Computed values

Crystal, Symmetry, System, Method, Remark, Result, expt.
Ca₂Rh, #139, -, LDA, -, density of states within about 0.2 eV of the Fermi level 0.564 states/eV per atom; mean Fermi velocity 5.343 10⁵ m/s, -
SrScAg₅, #119, -, HSE06, -, lowest optical phonon at the zone centre (negative if imaginary) 50.56 cm⁻¹, -
AlTaO₄, #216, -, PBEsol, without LO-TO splitting, highest zone-center phonon frequency 1057 cm-1, -
MoFe₃Si₂, #123, -, r2SCAN, without LO-TO splitting, highest zone-center phonon frequency 470 cm-1, -
BaSr₂La, #123, -, PET-OMAD-S (machine-learned potential), doubtful: it relaxed to a cell whose proportions differ from the given one's by over 8%; without LO-TO splitting, highest zone-center phonon frequency 96 cm-1, -
SrGe₂Te₃, #164, -, rSCAN, -, calculated band gap 1.27 eV, -
TiNbRu₃Ga, #38, under uniaxial strain of +1.5% in the [001] direction, r2SCAN, -, volume 14.6 Å³/atom, -
ordered In₀.₂₅Ga₀.₇₅As, #25, under biaxial strain of +0.5% in the (010) plane, HSE06, -, "calculated smallest direct gap 0.855 eV; energy relative to the unstrained cell 0.552 meV/atom; mean in-plane stress, positive in tension 0.723 GPa", "In0.25Ga0.75As (alloy, F-43m): band gap 1.18 eV (film, strained on GaAs, optical measurement)"
TiNbP2, P-3m1, -, r2SCAN, doubtful, Drude plasma energy (in the basal plane) 3.865 eV, -
Fr2ZnCdI6, P-3m1, on the lattice of Fr2MgZnI6, HSE06, -, calculated band gap 2.91 eV, -
CdPtSn₂O₆, #65, "uniaxial strain ∥ [001]: +1.5%, transverse dimensions constant", r2SCAN, -, lowest optical phonon at the zone centre (negative if imaginary) 61.27 cm⁻¹, -
In4Al2PAs5, P3m1, -, PBEsol, -, volume 25.8 Å³/atom, -